Simulation summary

| Formula | Space group | System | Functional | Remark | Specific surface energy [J/m2] |
|---|---|---|---|---|---|
| hexagonal IrScY | P-62m, No. 189 | (10-10) surface, thickness t = 6.1 Å | DFT (PBEsol) | - | 1.3 |
| Ba2ThCu2Se5 | C2/m | (010) surface, 8.4 Å film | DFT (PBEsol) | - | 0.7 |
| rhombohedral NRhTi2 | R-3m, No. 166 | (11-20) surface, thickness t = 7.3 Å | DFT (r2SCAN) | - | 2.3 |
| tetragonal Al3Ir | P4_2/mnm, No. 136 | (100) surface, thickness t = 16.3 Å | DFT (r2SCAN) | - | 2.0 |
| cubic Ga2OTi6 | Fm-3m, No. 225 | (111) surface, thickness t = 4.6 Å | DFT (r2SCAN) | - | 2.3 |
| Hf2Nb2CN3 | P2/m | (110) surface, 13.3 Å film | DFT (PBEsol) | - | 2.3 |
| orthorhombic AlGaSb2 | Pmn2_1, No. 31 | (100) surface, thickness t = 17.3 Å | DFT (PBEsol) | - | 0.5 |
| tetragonal Ba2FInO3 | P4/nmm, No. 129 | (100) surface, thickness t = 4.2 Å | hybrid DFT (HSE06) | - | 0.6 |
| HfMoSi4 | P4/mmm | (110) surface, 9.1 Å film | PET-MAD-S 1.6 (machine-learned potential) | - | 1.8 |
| monoclinic ClHORb2 | P2_1/m, No. 11 | (010) surface, thickness t = 4.4 Å | hybrid DFT (HSE06) | - | 0.2 |
| tetragonal CuPd2Sc3 | P4/mmm, No. 123 | (110) surface, thickness t = 6.9 Å | r²SCAN+D3(BJ) | - | 1.7 |
| Sc2N | I41/amd | (001) surface, 9.5 Å film | DFT (LDA) | doubtful: it includes the strain energy of another functional's geometry | 1.6 |
| cubic IrTi3 | Fm-3m, No. 225 | (110) surface, thickness t = 11.0 Å | r²SCAN+SOC | - | 2.2 |
| tetragonal CuSr2 | I4/mcm, No. 140 | (101) surface, thickness t = 5.1 Å | r²SCAN+SOC | doubtful: it includes the strain energy of another functional's geometry | 0.4 |
| trigonal C2HfNTi2 | P3m1, No. 156 | (11-20) surface, thickness t = 9.3 Å | rev-vdW-DF2 | doubtful: it includes the strain energy of another functional's geometry | 3.7 |
| rhombohedral CoCu6Ni | R3m, No. 160 | (11-20) surface, thickness t = 6.2 Å | PET-OMat-S (machine-learned potential) | - | 1.9 |
| tetragonal IrPtSi2Y | P4/nmm, No. 129 | (100) surface, thickness t = 6.1 Å | DFT (r2SCAN) | - | 1.9 |
| tetragonal MgTe2Zn | I-42d, No. 122 | (110) surface, thickness t = 15.5 Å | DFT (PBEsol) | - | 0.3 |
| tetragonal AlGa2Ta | I4/mmm, No. 139 | (100) surface, thickness t = 7.6 Å | DFT (r2SCAN) | - | 1.8 |
| VCr2 | Cmcm | (010) surface, 18.2 Å film | DFT (PBEsol) | - | 3.3 |
| rhombohedral Na2O6TeTi | R-3, No. 148 | (11-20) surface, thickness t = 10.8 Å | MACE-MPA-0 (machine-learned potential) | - | 0.9 |
| tetragonal CuGa2Sc2 | P4/mbm, No. 127 | (100) surface, thickness t = 6.4 Å | HSE12s | doubtful: it includes the strain energy of another functional's geometry | 1.6 |
| BaZnOS | Pca21 | (100) surface, 15.6 Å film | r²SCAN+D4 | - | 0.5 |
| Ba3In4Ge2 | C2/m | (010) surface, 4.8 Å film | HISS | doubtful: it includes the strain energy of another functional's geometry | 0.7 |
| monoclinic Ge2NiPd2V | P2_1/m, No. 11 | (001) surface, thickness t = 7.2 Å | PET-OMat-S (machine-learned potential) | - | 1.7 |
| rhombohedral AlGaP2 | R-3m, No. 166 | (11-20) surface, thickness t = 3.8 Å | hybrid DFT (HSE06) | - | 0.8 |
| tetragonal Pt7Si2Zr | I4/mmm, No. 139 | (100) surface, thickness t = 6.0 Å | DFT (PBEsol) | - | 2.2 |
| tetragonal Mn2VZn | P4/mmm, No. 123 | (110) surface, thickness t = 4.1 Å | DFT (LDA) | doubtful: it includes the strain energy of another functional's geometry | 2.8 |
| monoclinic As4Ga2In3P | Cm, No. 8 | (010) surface, thickness t = 6.2 Å | DFT (r2SCAN) | - | 0.7 |
| orthorhombic Ge2ScY | Pmc2_1, No. 26 | (010) surface, thickness t = 11.1 Å | hybrid DFT (HSE06) | doubtful: it includes the strain energy of another functional's geometry | 1.5 |
| rhombohedral InSbTe2 | R-3m, No. 166 | (10-10) surface, thickness t = 7.7 Å | SCAN+rVV10 | doubtful: it includes the strain energy of another functional's geometry | 0.4 |
| trigonal Ag2BaSrZn2 | P-3m1, No. 164 | (11-20) surface, thickness t = 6.9 Å | DFT (r2SCAN) | - | 0.7 |